Computed values

With DFT-r2SCAN, we obtain for LaAg2SnGe (I4mm) an E_f of -0.49 eV/atom.
Calculations on the (101) facet of Cu2PdY3 (P4/mmm) (9.8 Å film) with HISS yield a density of states within about 0.2 eV of the Fermi energy of 0.702 states/eV per atom.
With SCC-DFTB (tight binding), we obtain for Ag on a lattice site in 2H-Si (1 in 48) (remark: doubtful: the moment doesn't fit the electron count, so bands are partly filled on this k-mesh) a total spin magnetic moment of the cell of 1.25 μB and a maximum local spin moment of 0.350 μB.
Calculations on a freestanding sheet of CrTiCl6 with SevenNet-l3i5 (machine-learned potential) yield a mean 2D Young's modulus of 23.72 N/m.
With MS0, we obtain for a Pb-for-In substitution (4-fold site) in Ga2In2N3As (R3m) (1 in 8) a density of states within about 0.4 eV of the Fermi energy of 0.117 states/eV per atom.
Calculations on K substituting for Bi in rhombohedral BiFeO3 (R3c) (1 in 8) with DFT-PBEsol yield an energy of substitution of -0.66 eV.
Calculations on a Hf-for-Ta substitution in TaTiBa2O6 (Fm-3m) (1 in 4) with r2SCAN+rVV10 yield an energy of substitution of -1.98 eV.
With DFT-HSE06, we obtain for InBSb2 (P3m1) a calculated E_gap of 0.00 eV.
Calculations on a freestanding sheet of PtSnTiSe6 (P312) (1 layer) with rVV10 yield an electron affinity of 5.53 eV.
With DFT-PBEsol, we obtain for the (100) surface of TbTiSi (P4/nmm) (4.0 Å film) an electron work function of 3.15 eV.
Calculations on neutral Ti on the Ru site in Al2RuTi (F-43m) (32-atom cell) with DFT-PBEsol (remark: doubtful: the moment doesn't fit the electron count, so bands are partly filled on this k-mesh) yield a total spin magnetic moment of the cell of 3.407 μB and a maximum local spin moment of 1.151 μB.
Calculations on a Cu-for-Mg substitution (site 2 of 3) in Zn3Mg5O8 (R-3m) (6.67% Cu) with CAM-B3LYP (remark: doubtful: the cell's symmetry or starting geometry may have kept it from a lower structure) yield a calculated maximum gap around the Fermi energy of 6.639 eV and a calculated HOMO-LUMO gap of 6.639 eV.
With r2SCAN+D3(BJ), we obtain for a neutral Te vacancy in SbTeBr (C2/m) (36-atom cell, from the pure elements) an energy of formation of 1.31 eV.
Calculations on the (100) facet of Al2Ga2Mg (I4/mmm) (10.3 Å film) with r2SCAN+SOC yield a surface formation energy of 0.83 J/m².
Calculations on the (110) facet of SnAuPd4 (C2/m) (14.2 Å film) with r2SCAN-L yield a calculated E_gap of 0.00 eV.
Calculations on the (10-10) facet of D019 SnTi3 (P6_3/mmc) (10.1 Å film) with DFT-PBEsol yield a surface formation energy of 1.74 J/m².
Calculations on NiMg2O3 (P-3m1) with PBEsol+U yield a net spin moment of 0.33 μ_B/atom.
Calculations on Sc substituting for W in WMo3Se8 (P-6m2) (1 in 4) with r2SCAN+D3(BJ)-ATM (remark: doubtful: the cell isn't fully relaxed) yield an energy of substitution of -0.45 eV.
Calculations on BiSc6Se3 (P2_1/m) with DFT-HSE06 (remark: doubtful: it includes the strain energy of another functional's geometry) yield an E_f of -1.19 eV/atom.
Calculations on the (110) facet of Nb2Ti2CN3 (P4mm) (10.8 Å film) with N12 (remark: doubtful: it includes the strain energy of another functional's geometry) yield a surface formation energy of 1.33 J/m².
Calculations on a freestanding sheet of GaInSTe (P-3m1) (2 layers) with rVV10 yield an electron affinity of 4.80 eV.
With DFT-PBEsol, we obtain for the (10-10) facet of Al2GaAs3 (P6_3mc) (6.9 Å film) an electron affinity of 3.99 eV.
With PET-OMat-S (machine-learned potential), we obtain for a neutral Sr vacancy (10-fold site) in Au2Sr4N (I4/mmm) (35-atom cell, from the pure elements) an energy of formation of 1.40 eV.
Calculations on an As-for-Ge substitution (5-fold site) in Au4MgBa2Ge3 (C222) (1 in 9) with DFT-PBEsol yield an energy of substitution of -0.23 eV.
With MACE-MPA-0 (machine-learned potential), we obtain for a Si-for-As substitution (site 4 of 7) in Al3Ga4As7 (Imm2) (1 in 14) an energy of substitution of 1.08 eV.
With DFT-r2SCAN, we obtain for the (110) facet of RhRuTi2 (Fm-3m) (4.3 Å film) a density of states within about 0.2 eV of the Fermi energy of 0.790 states/eV per atom.
With DFT-r2SCAN, we obtain for CuCoCa2N2 (Pmmm) a unit-cell edge length a of 3.539 Å, a unit-cell parameter b of 3.695 Å and a c-axis length of 6.898 Å.
With HISS, we obtain for B substituting for N (next to 6 Nb) in Nb3MoN4 (P-6m2) (1 in 16) a density of states within about 0.4 eV of the Fermi energy of 0.229 states/eV per atom.
Calculations on the (0001) facet of YF3 (P-3c1) (3.5 Å film) with r2SCAN+SOC yield a calculated E_gap of 7.20 eV.
Calculations on a neutral C vacancy (next to 6 Ta) in MoTa2Zr2C5 (C2/m) (30-atom cell, from the pure elements) with DFT-r2SCAN yield an energy of formation of 0.56 eV.
With WC, we obtain for neutral Sc on the K site (site 1 of 2) in ScK3Cl6 (R-3) (30-atom cell) a total spin magnetic moment of the cell of 2 μB and a maximum local spin moment of 0.586 μB.
With BEEF-vdW, we obtain for a Co-for-Mn substitution in L10 AlMn (1 in 16) (remark: doubtful: it includes the strain energy of another functional's geometry) an energy of substitution of -0.08 eV.